Calculated properties

r2SCAN run on Y2Ni4Ge3Si in P-4m2 finished: minimum nickel–germanium bond distance d_min = 2.33 Å, minimum nickel–silicon bond distance d_min = 2.33 Å, minimum yttrium–germanium bond distance d_min = 3.06 Å
r2SCAN+rVV10 run on AuRb6Cl4 in No. 63 finished: minimum rubidium–chlorine bond distance d_min = 3.24 Å, minimum rubidium–gold bond distance d_min = 3.45 Å
r2SCAN run on TiZrSc in No. 164 finished: shortest Ti–Ti bond length = 2.84 Å, minimum zirconium–titanium bond distance d_min = 3.01 Å, shortest Sc–Sc bond length = 3.16 Å
r2SCAN run on PdMg2La in No. 63 finished: minimum magnesium–palladium bond distance d_min = 2.81 Å, minimum lanthanum–palladium bond distance d_min = 2.95 Å